DFT results

compound; space group; system; method; result
Ca₃Co₂O₆; R3̄c, No. 167; Pt incorporated on the Co sublattice (site 1 of 2), 1/8 substitution; r2SCAN; "lattice constant a 9.020 Å; lattice constant c 10.54 Å; mean distance from the doped site to its 6 nearest neighbours 2.072 Å; change in volume per atom 1.232 %"
FeIr₇; I4/mmm, No. 139; Cu incorporated on the Fe sublattice, 1/4 substitution; PBEsol; "lattice constant a 5.383 Å; lattice constant c 7.613 Å; mean distance from the doped site to its 12 nearest neighbours 2.710 Å; change in volume per atom 0.166 %"
BaB₂VO₆; R3̄, No. 148; Zn incorporated on the B sublattice, 1/8 substitution; r2SCAN; "lattice constant a 4.993 Å; lattice constant c 16.99 Å; mean distance from the doped site to its 3 nearest neighbours 1.957 Å; change in volume per atom 3.759 %"
LaCuO3; R-3c; Ga substituting for Cu, 1 in 8; r2SCAN; "lattice constant a 5.493 Å; lattice constant c 13.21 Å; mean distance from the doped site to its 6 nearest neighbours 1.961 Å; change in volume per atom 0.455 %"
Ti₂InN MAX phase; -; H incorporated on the N sublattice, 1/8 substitution; r2SCAN; "lattice constant a 3.096 Å; lattice constant c 13.93 Å; mean distance from the doped site to its 6 nearest neighbours 2.121 Å; change in volume per atom 0.717 %"
V₂W₃C₂N₃; P3m1, No. 156; Mo incorporated on the W sublattice (site 3 of 3), 1/12 substitution; r2SCAN; "lattice constant a 2.850 Å; lattice constant c 13.76 Å; mean distance from the doped site to its 6 nearest neighbours 2.173 Å; change in volume per atom -0.078 %"
In4Ga2B2As7N; Cm; far pair; r2SCAN; "lattice constant a 13.66 Å; lattice constant b 7.791 Å; lattice constant c 13.74 Å; shortest distance between the two N atoms 5.338 Å"
BaAu₁₂; C2/m, No. 12; -; r2SCAN; "lattice constant a 11.05 Å; lattice constant b 9.482 Å; lattice constant c 5.715 Å"
Hf₄PtPd; P4/mmm, No. 123; Al incorporated on the Pt sublattice, 1/4 substitution; r2SCAN; "lattice constant a 3.253 Å; lattice constant c 11.02 Å; mean distance from the doped site to its 8 nearest neighbours 2.910 Å; change in volume per atom 0.877 %"
Hf₂ZrNi; P4/mmm, No. 123; Co incorporated on the Ni sublattice, 1/8 substitution; r2SCAN; "lattice constant a 3.193 Å; lattice constant c 7.464 Å; mean distance from the doped site to its 8 nearest neighbours 2.737 Å; change in volume per atom -0.166 %"
Hf₂TaS₃Se₃; -; atomically thin sheet; PBEsol; "lattice constant a 6.145 Å; height between the outermost atoms 3.092 Å"
CsHf2Br9; P2/c; Cl substituting for Br (site 1 of 5), 2.78% Cl; HSE06; "lattice constant a 10.61 Å; lattice constant b 7.256 Å; lattice constant c 13.53 Å; mean distance from the doped site to its 2 nearest neighbours 2.570 Å; change in volume per atom -0.444 %"
Nb4Mn5Al; P4/mmm; -; PBEsol; "lattice constant a 3.025 Å; lattice constant c 14.83 Å; density 8.240 g/cm³; mean distance to the nearest neighbour 2.588 Å; shortest distance between two atoms 2.562 Å"
Ca₂MgCu₂; P3̄m1, No. 164; -; r2SCAN; "lattice constant a 4.374 Å; lattice constant c 7.943 Å"
LaAgSeTe; P2₁/c, No. 14; Co incorporated on the Ag sublattice, x_Co = 25%; HSE06; "lattice constant a 6.802 Å; lattice constant b 7.976 Å; lattice constant c 7.853 Å; mean distance from the doped site to its 5 nearest neighbours 2.698 Å; change in volume per atom -1.435 %"
SnGe₁₂Si₃; Pm, No. 6; Al incorporated on the Ge sublattice (site 12 of 12), 1/24 substitution; PBEsol; "lattice constant a 6.999 Å; lattice constant b 3.986 Å; lattice constant c 13.41 Å; mean distance from the doped site to its 4 nearest neighbours 2.503 Å; change in volume per atom 0.122 %"
BaCu₂SnSe₄ (barium copper tin selenide); Ama2, No. 40; vanadium incorporated on the Sn sublattice, 1/4 substitution; r2SCAN; "lattice constant a 10.99 Å; lattice constant b 11.37 Å; lattice constant c 6.736 Å; mean distance from the doped site to its 4 nearest neighbours 2.391 Å; change in volume per atom -1.494 %"
GdAlH₆; R3̄m, No. 166; -; PBEsol; "lattice constant a 6.212 Å; lattice constant c 5.996 Å; density 4.730 g/cm³; mean distance to the nearest neighbour 1.794 Å; mean distance from Gd to its 12 nearest neighbours 2.285 Å"
Zr₂CoGe; P2₁/m, No. 11; -; r2SCAN; "lattice constant a 5.421 Å; lattice constant b 3.749 Å; lattice constant c 7.501 Å; density 7.334 g/cm³; mean distance to the nearest neighbour 2.552 Å; β of the conventional cell 111.1 °"
Nb2Cu3Si; P63/mmc; -; r2SCAN; "lattice constant a 4.887 Å; lattice constant c 7.847 Å"
Bi3Te2S; P-3m1; V substituting for Bi (next to 3 S), 1 in 18; r2SCAN+rVV10; "lattice constant a 4.285 Å; lattice constant c 23.78 Å; mean distance from the doped site to its 3 nearest neighbours 2.407 Å; change in volume per atom -1.789 %"
Ba2ZrSnO6; I4/mmm; -; r2SCAN; "lattice constant a 5.892 Å; lattice constant c 8.331 Å"
PtSbSe; P3m1, No. 156; Mo incorporated on the Sb sublattice, 1/9 substitution; r2SCAN; "lattice constant a 3.875 Å; lattice constant c 4.981 Å; mean distance from the doped site to its 3 nearest neighbours 2.445 Å; change in volume per atom -2.175 %"
Ca₂Zn₃GaGe₄; C222, No. 21; Hg incorporated on the Zn sublattice (4-fold site), 1/9 substitution; r2SCAN; "lattice constant a 6.218 Å; lattice constant b 6.164 Å; lattice constant c 10.41 Å; mean distance from the doped site to its 4 nearest neighbours 2.748 Å; change in volume per atom 1.731 %"